Computed values

According to DFT (r2SCAN), an N dangling bond (backed by two Ga and one Al) with added F near the interface of Al2O3 on Al0.25Ga0.75N(0001) (1.3 Å into the Al0.25Ga0.75N from interface 2, the N face, (000-1), of Al0.25Ga0.75N against Al2O3) (remark: one site in one model; shallow levels aren't counted; a lower structure may be missing; the passivant doesn't stay bonded at the defect; the defect moves or rebonds away from this site) has a charge state with minimum formation energy at the Al0.25Ga0.75N VBM of 0.00 e and a stable charge state for the Fermi level at the Al0.25Ga0.75N conduction band minimum of -2 e. At the HISS level, N replacing O near the interface of SiO2 on the polar Al0.25Ga0.75N surfaces (d = 1.3 Å into a-SiO2 from the metal-polar (0001) Al0.25Ga0.75N interface (#1), site coordinated by 1 Ga and 2 Si) (remark: one site in one model; shallow levels aren't counted) shows a charge state with minimum formation energy at the Al0.25Ga0.75N VBM of 1 e and a stable charge state for the Fermi level at the Al0.25Ga0.75N conduction band minimum of -1 e. According to hybrid DFT (HSE06), a substitutional As at the Si dangling-bond site (three N neighbours) near the interface between Si3N4 and the polar faces of Al0.25Ga0.75N (5.1 Å deep in a-Si3N4 on N-face Al0.25Ga0.75N (000-1), interface 2) (remark: one site in one model; shallow levels aren't counted) has a charge state with minimum formation energy at the Al0.25Ga0.75N VBM of 0.00 e and a stable charge state for the Fermi level at the Al0.25Ga0.75N conduction band minimum of -2 e.